Calculated properties

rev-vdW-DF2 predicts that a subsurface F interstitial at the Ir(211) stepped surface (F coverage 5.5 atoms/nm² (4 per cell), most weakly bound atom at its most stable subsurface site within 2.15 Å of the surface, the rest staying adsorbed) (remark: this method missed its lab check on pure metals; a host atom moved far off its site; metastable, as a structure with a displaced host atom lies lower) has an energy relative to the adsorbed state F* of 4.81 eV.